* Ta4Co3Ir3Al6 in Fmm2, Fmm2 ordering, 50% unlike pairs: PET-OMat-S (machine-learned potential) relative energy vs. the Fmm2 ordering with 75% heteroatomic pairs -1.353 meV/atom